DFT results

r²SCAN run on diamond cubic Si [Fd-3m], B–Bi complex (B_Si–Bi_Si), charge 0, C3v symmetry, local vibrational mode: the only one, 2-fold degenerate finished: harmonic wavenumber = 651 cm-1, harmonic wavenumber (64-site cell, one k-point) = 654 cm-1, harmonic wavenumber (¹⁰B in place of ¹¹B at the defect's B) = 676 cm-1
GGA-PBEsol run on amorphous SiO2 with 4.1 OH per nm², band of the O-H stretch of hydrogen-bonded OH bonded to Hf and Si (one mode per cell) at the reacting site before the step O-H* + O-HfCl3* → (O)2HfCl2* + HCl (earlier: HfCl4 binds at O-H and loses Cl as HCl), 1.5 nm² cell (remark: such values missed their lab check in r2SCAN+rVV10; one small patch, and a learned potential made the glass) finished: harmonic wavenumber = 3282 cm-1
rev-vdW-DF2 run on OH-covered monoclinic HfO2(-111) (2.3 terminal OH nm⁻², 2.3 bridging OH nm⁻²), band of the O-H stretch of OH bonded to Hf (one mode per cell) at the reacting site before the step OH* + CF3COOH → O2CCF3* + H2O, cell area 1.3 nm² (remark: such values missed their lab check in r2SCAN+rVV10) finished: harmonic wavenumber = 3684 cm-1
rev-vdW-DF2 run on hydroxylated α-Al2O3(0001), with 15.3 bridging OH per nm², band of the O-H stretch of hydrogen-bonded OH bonded to two Al (the 4th highest in wavenumber of 4 such; one mode per cell) at the reacting site before the step O-H* + O-MoF5* → (O)2MoF4* + HF (earlier: MoF6 binds at O-H and loses F as HF), 1.4 nm² cell (remark: such values missed their lab check in r2SCAN+rVV10) finished: harmonic wavenumber = 3439 cm-1